Calculated properties

| formula | system | theory | remark | result |
|---|---|---|---|---|
| wurtzite AlN with Mg on 8.33% of the cation sites and Si on 8.33% of the cation sites | stress-free, one quasi-random Al40Mg4Si4N48 cell, single domain | r²SCAN+rVV10 | not checked against measurements | piezoelectric stress coefficient e33 1.49 C m⁻²; piezoelectric stress coefficient e31 -0.59 C m⁻²; piezoelectric stress coefficient e15 -0.32 C m⁻²; piezoelectric modulus e31,f of a laterally clamped film -1.02 C m⁻² |
| Pca2₁ Hf0.5Zr0.5O2 with 12.5% Gd on cation sites, compensated by vacancies on 3.12% of O sites | (111) film at -2% biaxial strain, one quasi-random Hf14Zr14Gd4O62 cell, single domain, axis 1 the long one and 3 along the polarization as counted from fluorite | PBEsol | not checked against measurements | piezoelectric stress coefficient e33 -1.10 C m⁻²; piezoelectric stress coefficient e31 -0.37 C m⁻²; piezoelectric stress coefficient e32 -1.09 C m⁻²; piezoelectric stress coefficient e15 0.12 C m⁻²; piezoelectric stress coefficient e24 0.73 C m⁻² |
| wurtzite-structure Al0.67Sc0.33N with 2.08% of its cation sites occupied by La | stress-free, one quasi-random Al31Sc16LaN48 cell, single domain | LDA | not checked against measurements | piezoelectric stress coefficient e33 2.80 C m⁻²; piezoelectric stress coefficient e31 -0.77 C m⁻²; piezoelectric stress coefficient e15 -0.33 C m⁻²; piezoelectric modulus e31,f of a laterally clamped film -2.79 C m⁻² |
| wurtzite Al0.75Sc0.25N with Hf on 6.25% of the cation sites and compensating vacancies on 2.08% of the cation sites | (0001) film at -1% biaxial strain, one quasi-random Al32Sc12Hf3N48 cell, single domain | r2SCAN | not checked against measurements | piezoelectric stress coefficient e33 2.46 C m⁻²; piezoelectric stress coefficient e31 -0.68 C m⁻²; piezoelectric stress coefficient e15 -0.27 C m⁻²; piezoelectric modulus e31,f of a laterally clamped film -2.02 C m⁻² |
| polar orthorhombic ZrO2 (space group Pca2_1) with 6.25% of the cations replaced by Al and 6.25% by Ta | stress-free, one quasi-random Zr28Al2Ta2O64 cell, single domain, axis 1 the long one and 3 along the polarization as counted from fluorite | LDA | not checked against measurements | piezoelectric stress coefficient e33 -1.89 C m⁻²; piezoelectric stress coefficient e31 -1.78 C m⁻²; piezoelectric stress coefficient e32 -1.91 C m⁻²; piezoelectric stress coefficient e15 -0.27 C m⁻²; piezoelectric stress coefficient e24 0.89 C m⁻² |
| Hf0.5Zr0.5O2:Ti (Pca2₁, Ti on 6.25% of cation sites) | (111) film at +3% biaxial strain, one quasi-random Hf15Zr15Ti2O64 cell, single domain, axis 1 the long one and 3 along the polarization as counted from fluorite | r²SCAN+rVV10 | not checked against measurements; linear only in small strains; functionals disagree widely | piezoelectric stress coefficient e33 -4.78 C m⁻² |
| wurtzite-structure AlN with 33.3% of its cation sites occupied by Lu | (0001) film at 0% biaxial strain, one quasi-random Al32Lu16N48 cell, single domain | PBEsol | not checked against measurements | piezoelectric stress coefficient e33 2.25 C m⁻²; piezoelectric stress coefficient e31 -0.74 C m⁻²; piezoelectric stress coefficient e15 -0.31 C m⁻²; piezoelectric modulus e31,f of a laterally clamped film -2.10 C m⁻² |
| Pca2₁ Hf0.5Zr0.5O2 with 6.25% Ni on cation sites, compensated by vacancies on 3.12% of O sites | stress-free, one quasi-random Hf15Zr15Ni2O62 cell, single domain, axis 1 the long one and 3 along the polarization as counted from fluorite | r²SCAN+rVV10 | not checked against measurements | piezoelectric stress coefficient e33 -0.84 C m⁻²; piezoelectric stress coefficient e31 -0.75 C m⁻²; piezoelectric stress coefficient e32 -1.19 C m⁻²; piezoelectric stress coefficient e15 -0.04 C m⁻²; piezoelectric stress coefficient e24 0.69 C m⁻² |
| wurtzite Al0.75Sc0.25N with Ca on 8.33% of the cation sites and Hf on 8.33% of the cation sites | stress-free, one quasi-random Al28Sc12Hf4Ca4N48 cell, single domain | r²SCAN+rVV10 | not checked against measurements | piezoelectric stress coefficient e33 2.62 C m⁻²; piezoelectric stress coefficient e31 -0.74 C m⁻²; piezoelectric stress coefficient e15 -0.27 C m⁻²; piezoelectric modulus e31,f of a laterally clamped film -2.53 C m⁻² |
| wurtzite AlN with 4.17% Be on the cation sublattice and 4.17% O on the anion sublattice | stress-free, one quasi-random Al46Be2N46O2 cell, single domain | r2SCAN | not checked against measurements | piezoelectric stress coefficient e33 1.49 C m⁻²; piezoelectric stress coefficient e31 -0.51 C m⁻²; piezoelectric stress coefficient e15 -0.26 C m⁻²; piezoelectric modulus e31,f of a laterally clamped film -0.91 C m⁻² |
| wz-ZnO | stress-free, single domain | HSE06 | - | piezoelectric stress coefficient e33 1.16 C m⁻²; piezoelectric stress coefficient e31 -0.57 C m⁻²; piezoelectric stress coefficient e15 -0.44 C m⁻²; piezoelectric modulus e31,f of a laterally clamped film -1.13 C m⁻² |
| wurtzite-structure GaN with 8.33% of its cation sites occupied by Gd | (0001) film at +3% biaxial strain, one quasi-random Ga44Gd4N48 cell, single domain | r²SCAN+rVV10 | not checked against measurements | piezoelectric stress coefficient e33 1.47 C m⁻²; piezoelectric stress coefficient e31 -0.23 C m⁻²; piezoelectric stress coefficient e15 -0.14 C m⁻²; piezoelectric modulus e31,f of a laterally clamped film -0.70 C m⁻² |
| Pca2₁ Hf0.5Zr0.5O2 with 9.38% Pb on cation sites, compensated by vacancies on 4.69% of O sites | stress-free, one quasi-random Zr15Hf14Pb3O61 cell, single domain, axis 1 the long one and 3 along the polarization as counted from fluorite | r²SCAN+rVV10 | not checked against measurements | piezoelectric stress coefficient e33 -1.53 C m⁻²; piezoelectric stress coefficient e31 -1.70 C m⁻²; piezoelectric stress coefficient e32 -2.20 C m⁻²; piezoelectric stress coefficient e15 -0.29 C m⁻²; piezoelectric stress coefficient e24 0.58 C m⁻² |
| polar orthorhombic (Pca21) Hf0.5Zr0.5O2 with uncompensated vacancies on 3.12% of the O sites | (111) film at 0% biaxial strain, one quasi-random Hf16Zr16O62 cell, single domain, axis 1 the long one and 3 along the polarization as counted from fluorite | r2SCAN | not checked against measurements | piezoelectric stress coefficient e33 -1.67 C m⁻²; piezoelectric stress coefficient e31 -1.62 C m⁻²; piezoelectric stress coefficient e32 -1.57 C m⁻²; piezoelectric stress coefficient e15 -0.25 C m⁻²; piezoelectric stress coefficient e24 0.67 C m⁻² |
| Mg and Ti co-doped wurtzite AlN (16.7% and 16.7% of cation sites, respectively) | (0001) film at 0% biaxial strain, one quasi-random Al32Mg8Ti8N48 cell, single domain | PBEsol | not checked against measurements | piezoelectric stress coefficient e33 1.98 C m⁻²; piezoelectric stress coefficient e31 -0.63 C m⁻²; piezoelectric stress coefficient e15 -0.25 C m⁻²; piezoelectric modulus e31,f of a laterally clamped film -1.63 C m⁻² |
| wurtzite GaN with Dy on 16.7% of the cation sites | stress-free, one quasi-random Ga40Dy8N48 cell, single domain | LDA | not checked against measurements | piezoelectric stress coefficient e33 1.32 C m⁻²; piezoelectric stress coefficient e31 -0.58 C m⁻²; piezoelectric stress coefficient e15 -0.35 C m⁻²; piezoelectric modulus e31,f of a laterally clamped film -1.12 C m⁻² |
| In-doped wurtzite AlN with In on 25% of cation sites, filling adjacent (0001) planes one after another | stress-free, Al36In12N48 cell, single domain | r²SCAN+rVV10 | not checked against measurements | piezoelectric stress coefficient e33 1.17 C m⁻²; piezoelectric stress coefficient e31 -0.51 C m⁻²; piezoelectric stress coefficient e15 -0.43 C m⁻²; piezoelectric modulus e31,f of a laterally clamped film -0.83 C m⁻² |
| polar orthorhombic (Pca21) Hf0.5Zr0.5O2 with Ga on 6.25% of the cation sites and Ta on 6.25% of the cation sites | stress-free, one quasi-random Hf14Zr14Ga2Ta2O64 cell, single domain, axis 1 the long one and 3 along the polarization as counted from fluorite | r²SCAN+rVV10 | not checked against measurements | piezoelectric stress coefficient e33 -1.67 C m⁻²; piezoelectric stress coefficient e31 -2.30 C m⁻²; piezoelectric stress coefficient e32 -1.83 C m⁻²; piezoelectric stress coefficient e15 -0.35 C m⁻²; piezoelectric stress coefficient e24 0.76 C m⁻² |
| Pca2₁ HfO2 with 6.25% Mg on cation sites, compensated by vacancies on 3.12% of O sites | (111) film at +2% biaxial strain, one quasi-random Hf30Mg2O62 cell, single domain, axis 1 the long one and 3 along the polarization as counted from fluorite | r²SCAN+rVV10 | not checked against measurements | piezoelectric stress coefficient e33 -0.77 C m⁻²; piezoelectric stress coefficient e31 -1.12 C m⁻²; piezoelectric stress coefficient e32 -1.16 C m⁻²; piezoelectric stress coefficient e15 0.02 C m⁻²; piezoelectric stress coefficient e24 0.74 C m⁻² |
| Pca2₁ ZrO2 with 3.12% Mn on cation sites, compensated by vacancies on 1.56% of O sites | stress-free, one quasi-random Zr31MnO63 cell, single domain, axis 1 the long one and 3 along the polarization as counted from fluorite | r²SCAN+rVV10 | not checked against measurements | piezoelectric stress coefficient e33 -1.48 C m⁻²; piezoelectric stress coefficient e31 -1.49 C m⁻²; piezoelectric stress coefficient e32 -1.84 C m⁻²; piezoelectric stress coefficient e15 -0.22 C m⁻²; piezoelectric stress coefficient e24 0.70 C m⁻² |
| Al0.67Sc0.33N (wurtzite), Si content 18.8% of cation sites, compensating cation vacancies 6.25% of cation sites | stress-free, one quasi-random Al20Sc16Si9N48 cell, single domain | r2SCAN | not checked against measurements | piezoelectric stress coefficient e33 2.48 C m⁻²; piezoelectric stress coefficient e31 -0.63 C m⁻²; piezoelectric stress coefficient e15 -0.18 C m⁻²; piezoelectric modulus e31,f of a laterally clamped film -2.10 C m⁻² |
| wurtzite AlN with Si on 2.08% of the cation sites and C on 2.08% of the anion sites | stress-free, one quasi-random Al47SiCN47 cell, single domain | r2SCAN | not checked against measurements | piezoelectric stress coefficient e33 1.46 C m⁻²; piezoelectric stress coefficient e31 -0.57 C m⁻²; piezoelectric stress coefficient e15 -0.30 C m⁻²; piezoelectric modulus e31,f of a laterally clamped film -0.97 C m⁻² |
| wurtzite-structure Al0.75Sc0.25N with 16.7% of its cation sites occupied by Y | (0001) film at 0% biaxial strain, one quasi-random Al28Sc12Y8N48 cell, single domain | r²SCAN+rVV10 | not checked against measurements | piezoelectric stress coefficient e33 2.54 C m⁻²; piezoelectric stress coefficient e31 -0.77 C m⁻²; piezoelectric stress coefficient e15 -0.31 C m⁻²; piezoelectric modulus e31,f of a laterally clamped film -2.44 C m⁻² |
| polar orthorhombic ZrO2 containing Ge on 3.12% of cation sites and uncompensated V_O on 1.56% of O sites | stress-free, one quasi-random Zr31GeO63 cell, single domain, axis 1 the long one and 3 along the polarization as counted from fluorite | PBEsol | not checked against measurements | piezoelectric stress coefficient e33 -1.65 C m⁻²; piezoelectric stress coefficient e31 -1.56 C m⁻²; piezoelectric stress coefficient e32 -1.87 C m⁻²; piezoelectric stress coefficient e15 -0.44 C m⁻²; piezoelectric stress coefficient e24 0.75 C m⁻² |
| wurtzite-structure Al0.75Sc0.25N with 2.08% of its cation sites occupied by Lu | stress-free, one quasi-random Al35Sc12LuN48 cell, single domain | LDA | not checked against measurements | piezoelectric stress coefficient e33 2.48 C m⁻²; piezoelectric stress coefficient e31 -0.77 C m⁻²; piezoelectric stress coefficient e15 -0.30 C m⁻²; piezoelectric modulus e31,f of a laterally clamped film -2.26 C m⁻² |
| wurtzite Al0.75Sc0.25N with Ga on 16.7% of the cation sites | (0001) film at 0% biaxial strain, one quasi-random Al28Sc12Ga8N48 cell, single domain | r2SCAN | not checked against measurements | piezoelectric stress coefficient e33 1.94 C m⁻²; piezoelectric stress coefficient e31 -0.64 C m⁻²; piezoelectric stress coefficient e15 -0.26 C m⁻²; piezoelectric modulus e31,f of a laterally clamped film -1.57 C m⁻² |
| polar o-phase HfO2 with Zr on 25% of cation sites, the dopants occupying neighbouring cation planes one after another, perpendicular to the Pca2_1 c axis | stress-free, Hf24Zr8O64 cell, single domain, axis 1 the long one and 3 along the polarization as counted from fluorite | HSE06 | not checked against measurements | piezoelectric stress coefficient e33 -1.32 C m⁻²; piezoelectric stress coefficient e31 -1.87 C m⁻²; piezoelectric stress coefficient e32 -1.49 C m⁻²; piezoelectric stress coefficient e15 -0.31 C m⁻²; piezoelectric stress coefficient e24 0.57 C m⁻² |
| polar orthorhombic Hf0.5Zr0.5O2 (space group Pca2_1) with 6.25% of the cations replaced by Y and 6.25% by Ta | (001) film at 0% biaxial strain, one quasi-random Hf14Zr14Y2Ta2O64 cell, single domain, axis 1 the long one and 3 along the polarization as counted from fluorite | PBEsol | not checked against measurements | piezoelectric stress coefficient e33 -1.45 C m⁻²; piezoelectric stress coefficient e31 -1.61 C m⁻²; piezoelectric stress coefficient e32 -1.55 C m⁻²; piezoelectric stress coefficient e15 -0.24 C m⁻²; piezoelectric stress coefficient e24 0.75 C m⁻² |
| polar orthorhombic (Pca21) ZrO2 with Ti on 6.25% of the cation sites | (001) film at +3% biaxial strain, one quasi-random Zr30Ti2O64 cell, single domain, axis 1 the long one and 3 along the polarization as counted from fluorite | r²SCAN+rVV10 | not checked against measurements | piezoelectric stress coefficient e33 -2.59 C m⁻²; piezoelectric stress coefficient e31 -4.11 C m⁻²; piezoelectric stress coefficient e32 -2.64 C m⁻²; piezoelectric stress coefficient e15 -0.77 C m⁻²; piezoelectric stress coefficient e24 0.51 C m⁻² |
| wurtzite-structure AlN with 16.7% of its cation sites occupied by Lu | (0001) film at +1% biaxial strain, one quasi-random Al40Lu8N48 cell, single domain | r2SCAN | not checked against measurements | piezoelectric stress coefficient e33 2.04 C m⁻²; piezoelectric stress coefficient e31 -0.63 C m⁻²; piezoelectric stress coefficient e15 -0.23 C m⁻²; piezoelectric modulus e31,f of a laterally clamped film -1.52 C m⁻² |
| Zn and Zr co-doped wurtzite GaN (16.7% and 16.7% of cation sites, respectively) | stress-free, one quasi-random Ga32Zn8Zr8N48 cell, single domain | LDA | not checked against measurements | piezoelectric stress coefficient e33 1.95 C m⁻²; piezoelectric stress coefficient e31 -0.57 C m⁻²; piezoelectric stress coefficient e15 -0.31 C m⁻²; piezoelectric modulus e31,f of a laterally clamped film -1.45 C m⁻² |
| wurtzite-structure ZnO with 16.7% of its cation sites occupied by Mg | (0001) film at -3% biaxial strain, one quasi-random Zn40Mg8O48 cell, single domain | r²SCAN+rVV10 | not checked against measurements | piezoelectric stress coefficient e33 1.01 C m⁻²; piezoelectric stress coefficient e31 -0.82 C m⁻²; piezoelectric stress coefficient e15 -0.65 C m⁻²; piezoelectric modulus e31,f of a laterally clamped film -1.27 C m⁻² |